Simulation summary

At the PET-MAD-S 1.6 (machine-learned potential) level, trigonal BeCdHgSe3(11-20) surface (No. 156) (6.1 Å film) shows a surface energy of 0.24 J/m². At the DFT-r2SCAN level, monoclinic aluminum orthotantalate(001) surface (No. 12) (18.6 Å film) (remark: doubtful: it includes the strain energy of another functional's geometry) shows a surface energy of 0.99 J/m². At the MACE-MPA-0 (machine-learned potential) level, monoclinic ordered BiSbSe1.5Te1.5(010) surface (No. 12) (4.2 Å film) shows a surface energy of 0.20 J/m². At the r²SCAN+rVV10 level, hexagonal TaPbSe2(11-20) surface (No. 187) (3.4 Å film) (remark: doubtful: it includes the strain energy of another functional's geometry) shows a surface energy of 0.95 J/m². At the DFT-PBE level, the (100) surface of ZrTi5N6 (C2/m) (13.0 Å film) shows a surface energy of 1.49 J/m². According to PET-MAD-S 1.6+D3(BJ) (machine-learned potential), rhombohedral ordered Ga0.25Al0.75Sb(11-20) surface (No. 160) (6.6 Å film) has a surface energy of 0.77 J/m². At the DFT-r2SCAN level, the (010) surface of TaNbAl6 (C2/m) (3.9 Å film) (remark: doubtful: it includes the strain energy of another functional's geometry) shows a surface energy of 2.17 J/m². According to DFT-PBEsol, trigonal lutetium(III) fluoride(11-20) surface (No. 164) (3.9 Å film) has a surface energy of 0.23 J/m². At the DFT-PBEsol level, tetragonal FeCo2(001) surface (No. 139) (21.3 Å film) shows a surface energy of 3.11 J/m². According to AM05, cubic lithium alanate(110) surface (No. 215) (11.3 Å film) (remark: doubtful: it includes the strain energy of another functional's geometry) has a surface energy of 0.08 J/m². At the WC level, trigonal ordered Hg0.25Mg0.75S0.5Te0.5(11-20) surface (No. 156) (6.5 Å film) (remark: doubtful: it includes the strain energy of another functional's geometry) shows a surface energy of 0.37 J/m². At the PET-OMat-S (machine-learned potential) level, monoclinic MoReNi4(100) surface (No. 12) (11.5 Å film) shows a surface energy of 2.43 J/m². According to DFT-PBEsol, monoclinic potassium sulfhydrate(010) surface (No. 11) (9.7 Å film) has a surface energy of 0.23 J/m². According to SevenNet-l3i5 (machine-learned potential), rhombohedral TaNbCN(11-20) surface (No. 160) (9.4 Å film) has a surface energy of 2.20 J/m². At the DFT-PBE level, rhombohedral NiPd(11-20) surface (No. 166) (4.0 Å film) shows a surface energy of 1.72 J/m². At the DFT-PBEsol level, the (111) surface of L12 LaSn3 (Pm-3m) (5.6 Å film) (remark: doubtful: it includes the strain energy of another functional's geometry) shows a surface energy of 0.69 J/m². According to DFT-PBEsol, orthorhombic distrontium silicide(010) surface (No. 62) (5.1 Å film) has a surface energy of 0.49 J/m². According to SevenNet-l3i5 (machine-learned potential), the (100) surface of NbCrC (P4/nmm) (4.6 Å film) has a surface energy of 3.00 J/m². At the DFT-PBEsol level, tetragonal ordered Mg0.2Cd0.8Se(100) surface (No. 119) (6.4 Å film) shows a surface energy of 0.40 J/m². According to DFT (LDA), trigonal ordered Cd0.5Zn0.5O(11-20) surface (No. 156) (8.4 Å film) (remark: doubtful: it includes the strain energy of another functional's geometry) has a surface energy of 0.91 J/m². According to PET-MAD-S 1.6 (machine-learned potential), cubic LiIn(110) surface (No. 221) (14.2 Å film) has a surface energy of 0.50 J/m². At the PET-OMat-S (machine-learned potential) level, orthorhombic Pb3SSe2(001) surface (No. 71) (6.4 Å film) shows a surface energy of 0.49 J/m². According to DFT-PBEsol, beta-cobalt metal(110) surface (7.4 Å film) has a surface energy of 2.86 J/m². When Co (Fm-3m) is measured, the mean surface energy is 2.282 J/m² (high temperature, near melting point). According to DFT-PBE, the (0001) surface plane of low quartz (silicon(IV) oxide) (5.5 Å film) (remark: doubtful: it includes the strain energy of another functional's geometry) has a surface energy of 2.28 J/m². As measured, SiO2 (quartz, P3121) has a mean surface energy of 0.78 J/m² (powder). According to DFT-PBEsol, the (10-10) surface of hcp Sc (P63/mmc) (11.5 Å film) (remark: doubtful: it includes the strain energy of another functional's geometry) has a surface energy of 1.29 J/m². At the DFT-r2SCAN level, trigonal aluminum(III) oxide(0001) surface (No. 152) (8.3 Å film) (remark: doubtful: it includes the strain energy of another functional's geometry) shows a surface energy of 1.60 J/m². As measured, Al2O3 (phase not stated) has a mean surface energy of 0.905 J/m² (polycrystal). At the EAM (force field) level, L10 PdPt(110) surface (13.6 Å film) shows a surface energy of 2.01 J/m². According to DFT-PBEsol, monoclinic ordered MgSe0.4Te0.6(100) surface (No. 12) (4.6 Å film) (remark: doubtful: it includes the strain energy of another functional's geometry) has a surface energy of 0.46 J/m². At the DFT-PBEsol level, monoclinic Fe2GeS2Se(010) surface (No. 7) (16.9 Å film) (remark: doubtful) shows a surface energy of 1.40 J/m². At the MACE-MPA-0 (machine-learned potential) level, orthorhombic ZrGa2(010) surface (No. 65) (6.5 Å film) shows a surface energy of 1.32 J/m². At the DFT-PBE level, orthorhombic ordered W0.5Mo0.5N(100) surface (No. 44) (7.2 Å film) shows a surface energy of 1.85 J/m². At the DFT-PBE level, the (001) surface of eta-AuSn4 (Ccce) (10.0 Å film) shows a surface energy of 0.42 J/m².